compound	system	functional	shortest N_ads–Mg_surf bond distance [Å]	shortest Hf_ads–O_surf bond distance [Å]	largest Hf-N bond length change upon adsorption [Å]	largest C-N bond length change upon adsorption [Å]	largest C-H bond length change upon adsorption [Å]
Hf(NEtMe)4 adsorbed on bare MgO(100)	coverage 0.71 × 10¹⁴ cm⁻², molecular state	r2SCAN+rVV10	2.36	2.24	0.118	0.021	0.014